Within r2SCAN, interstitial Ar in ZrO2 (P42/nmc) (remark: this charge state isn't settled) is found to have a distance from the Ar atom to its nearest neighbour, O (charge -2) of 2.42 Å.